Calculated properties

Compound & Symmetry & Case & Theory & Remark & Result \\
\hline
near-interface oxygen vacancy in a-La2O3/a-SiO2 & - & 6.0 Å into the amorphous SiO2 from interface 1 & HSE06 hybrid DFT & one site in one model; a metastable level; this method missed its lab check & defect level (+2/+1) above EV of a-La2O3 0.67 eV; defect level (-1/-2) above EV of a-La2O3 4.32 eV \\
cubic diamond (C) & - & point defect Ag_C, charge -1, spin 1, about C3v symmetry, nucleus: C with 4 C at 1.54 to 1.57 Å, 2.93 Å from the atom with the most spin, mean of 6 alike & r²SCAN on HSE06 geometries & - & integrated spin magnetization in the atom's Voronoi volume 0.010 electrons \\
[CH3][N]1[Si]2[N]([CH3])[C]12[CH3] adsorbed on Ni(111) & - & - & optB88-vdW//rev-vdW-DF2 & the same calculation in rev-vdW-DF2 missed its lab check & energy of formation from CH4(g), NH3(g), SiH4(g) and H2(g) 1.97 eV \\
α-Al2O3 & R-3c & nearest-neighbor C_O–V_O pair, net spin 1 μB at charge -1 and 0 μB at charge -2, in a metastable form at charge -2 & HSE06 + one-dimensional multiphonon theory & such values missed their lab check badly, and real capture can be far faster & σn (direct multiphonon, 300 K, q = -1) 7e-19 cm²; σn (direct multiphonon, 150 K, q = -1) 9.3e-20 cm²; σn (direct multiphonon, 450 K, q = -1) 2.8e-18 cm²; electron capture coefficient Cn at room temperature by direct multiphonon capture, initial charge state -1 1.3e-11 cm³/s; thermal activation energy of σn near 300 K, electron capture at q = -1 0.08 eV \\